Calculated properties

Crystal; Space group; Case; Method; Calculated Eg (direct) [eV]
Li2FeO3; Cmc21; -; vdW-DF2; 0.426
Pb2SnTiO6; Pmm2; +4.5% shear strain between [100] and [010]; GW (G₀W₀@PBEsol); 3.237
YAl3O6; C2/m; -; vdW-DF-cx; 4.666
WMoTe4; P-6m2; -; HSE06@PBE; 1.443